Simulation summary

According to BLYP, the (110) surface of rock-salt KCl (space group Fm-3m) (13.3 Å film) has an ionisation energy of 5.58 eV. Experimentally, KCl (Fm-3m) has an ionisation energy of 8.72 eV (photoelectric threshold).

According to DFT (PBE), the (100) surface of NbSiAs (space group P4/nmm) (5.3 Å film) has a mean nearest-neighbour (NN) spacing of 2.590 angstrom, a height difference between the highest and lowest nuclei in the film of 3.471 angstrom and a min. internuclear distance of 2.470 angstrom.

According to MACE-MPA-0 (machine-learned potential), a neutral O vacancy (next to 1 Ge) in Ba3GeO5 (space group I4/mcm) (36-atom cell, from the pure elements) has a formation energy E_f of 4.15 eV.

At the PET-MAD-S 1.6+D3(BJ) (machine-learned potential) level, Ga2AlBN4 (space group Amm2) shows a cell volume per atom of 9.6 Å³/atom.

According to revPBE, the (001) surface of HfTiO4 (space group P2/c) (7.7 Å film) has an electron affinity (EA) of 3.72 eV.

According to DFT (PBEsol), a neutral missing Sc atom in AlY2ScN4 (space group P-42m) (32 atoms per supercell) has a net magnetic moment of the simulation cell (spin only) of 2.926 μ_B and a highest spin moment of any atom of 0.342 μ_B.

According to PET-OMat-S (machine-learned potential), an atomically thin sheet of Sn2GeSb6Te12 has an enthalpy of formation of -0.16 eV/atom.

According to DFT (PBEsol), delta′-Ti2N (110) (space group I41/amd) (5.8 Å slab) has a surface formation energy of 3.00 J m⁻².